amorphous InGaZnO₄ quenched at 3 K/ps, Ga atom (bonded to 4 O; 3.08 Å from the defect) at interstitial H (charge -1; as H on metal; nearest metals Zn at 1.8 Å, In at 2.0 Å, Zn at 2.1 Å, Ga at 3.1 Å and Ga at 3.4 Å) by r²SCAN (remark: not checked against measurements; a learned potential made the glass; usually not the lowest form at this charge; includes a lasting rearrangement of the glass; without the cell's charged background, about 0.2 eV higher per unit of positive charge; with the core hole its sign may differ) → initial-state Ga 1s binding-energy shift (relative to its element's mean in the defect-free film) 0.17 eV, initial-state Ga 1s binding-energy shift (relative to the same atom without the defect) 0.00 eV